{"compound": "OH-terminated α-cristobalite SiO2(101), 4.9 single SiOH/nm²", "system": "reaction O-WCl4* + H2O → O-WCl3(OH)* + HCl (co-reactant's ligand exchange; following O-H* + WCl5 → O-WCl4* + HCl; the grafted W is bonded to one O and one OH of the surface), surface cell area 1.63 nm²", "method": "transition-state theory on RPBE//r2SCAN+rVV10", "remark": "r2SCAN+rVV10 missed its lab check on barriers; the products lie above the transition state; the saddle may be that of another motion", "log10 r (r in s⁻¹ per free site), from the gas phase at 1 Torr and 300 °C": 2.7, "log10 r (r in s⁻¹ per free site), from the gas phase at 1 Torr and 400 °C": 2.7, "log10 k_ads→TS (k in s⁻¹) at 100 °C": 1.4, "log10 k_ads→TS (k in s⁻¹) at 200 °C": 3.9, "log10 k_ads→TS (k in s⁻¹) at 300 °C": 5.5, "log10 k_ads→TS (k in s⁻¹) at 400 °C": 6.7}
{"compound": "H-covered Si(111)", "system": "reaction SnCl4(g) + H* → SnCl3* + HCl(g) (exchange with a surface group; the two bonds swap partners) at a surface Si atom, 1.15 nm² cell", "method": "transition-state theory on HSE06-D3(BJ)//r2SCAN+rVV10 with a ωB97M-V cluster correction", "remark": "not checked against measurements; other bonds change too", "log10 of the barrier-crossing rate in s⁻¹ per vacant site from the gas phase at 400 °C and 1 Torr": -10.1, "log10 of the barrier-crossing rate in s⁻¹ per vacant site from the gas phase at 600 °C and 1 Torr": -7.3, "log10 of the barrier-crossing rate in s⁻¹ per vacant site from the gas phase at 800 °C and 1 Torr": -5.5, "log10 of the barrier-crossing rate in s⁻¹ per vacant site from the gas phase at 1000 °C and 1 Torr": -4.2, "log10 surface reaction rate constant (s⁻¹, from the adsorbed state, 400 °C)": -1.9, "log10 surface reaction rate constant (s⁻¹, from the adsorbed state, 600 °C)": 1.5}
{"compound": "hydrogen-passivated Si0.5Ge0.5(100)-2×1 surface with a single H bonded to every dimer atom", "system": "etch step (*Si)2(*SiH)Ge(OH) + H2O(g) → (*Si)2Ge(OH)2 + *SiH2 (H2O breaking the Ge-Si dimer bond), reacting Ge: initial d(Ge-O) = 1.81 Å, d(Ge-Si) = 2.40, 2.42, 2.46 Å, 2.46 Å bond broken, 1.22 nm² supercell", "method": "transition-state theory on r2SCAN+rVV10", "remark": "this method missed its lab check on barriers; one random arrangement of the alloy", "log₁₀ of the barrier-crossing rate (s⁻¹ per free site) from the gas phase at 25 °C and 1 Torr": -14.4, "log₁₀ of the barrier-crossing rate (s⁻¹ per free site) from the gas phase at 250 °C and 1 Torr": -7.2, "log₁₀ of the barrier-crossing rate (s⁻¹ per free site) from the gas phase at 600 °C and 1 Torr": -3.3, "log10 of the elementary-step rate constant in s⁻¹ from the adsorbed state at T = 25 °C": -12.5, "log10 of the elementary-step rate constant in s⁻¹ from the adsorbed state at T = 250 °C": -2.1, "log10 of the elementary-step rate constant in s⁻¹ from the adsorbed state at T = 600 °C": 3.4}
{"compound": "germanium (100)-(2×1) with a single chlorine on each dimer atom", "system": "etch step (*Ge)GeCl3 + H(g) → *Ge• + GeHCl3(g) (H• breaking the last Ge-Ge back bond; once the site has reacted with 2 Cl2), surface unit cell of 1.28 nm²", "method": "transition-state theory on HSE06-D3(BJ)//r2SCAN+rVV10", "remark": "this method missed its lab check on barriers; includes the strain of a crowded layer; semilocal DFT tends to lower or remove radicals' barriers", "log10 r (r in s⁻¹ per free site) from the gas phase at 1 Torr, 25 °C": -0.5, "log10 r (r in s⁻¹ per free site) from the gas phase at 1 Torr, 250 °C": 1.9, "log10 r (r in s⁻¹ per free site) from the gas phase at 1 Torr, 600 °C": 3.2}
{"compound": "amorphous Si3N4 surface with 4.3 F/nm² and 4.3 NH/nm²", "system": "etch step (*N)SiF3 + HCl(g) → *NH + SiClF3(g) (HCl breaking the last Si-N back bond; once the site has reacted with 2 HF), reacting Si initially has nearest neighbors F at 1.57, 1.57 and 1.58 Å and N at 1.68 Å and loses its bond to the one at 1.68 Å, 1.16 nm² cell", "method": "transition-state theory on rev-vdW-DF2//r2SCAN+rVV10", "remark": "r2SCAN+rVV10 missed its lab check on barriers; its edge-sharing tetrahedra may be unusually reactive; one patch of a glass that a learned potential made; one site of one small amorphous model; the reference surface relaxed to a lower form; the surface is metastable, as it has a lower form", "log₁₀ of the barrier-crossing rate (s⁻¹ per free site) from the gas phase at 25 °C and 1 Torr": -10.7, "log₁₀ of the barrier-crossing rate (s⁻¹ per free site) from the gas phase at 250 °C and 1 Torr": -5.4, "log₁₀ of the barrier-crossing rate (s⁻¹ per free site) from the gas phase at 600 °C and 1 Torr": -2.6, "log10 of the elementary-step rate constant in s⁻¹ from the adsorbed state at T = 25 °C": -6.1, "log10 of the elementary-step rate constant in s⁻¹ from the adsorbed state at T = 250 °C": 1.1, "log10 of the elementary-step rate constant in s⁻¹ from the adsorbed state at T = 600 °C": 4.9}